optB88-vdW//rev-vdW-DF2 run on SiBrI on tetragonal MoSi2(112) with Si termination (remark: the same calculation in rev-vdW-DF2 missed its lab check) finished: formation energy (against HBr(g), SiH4(g), HI(g) and H2(g)) = -2.49 eV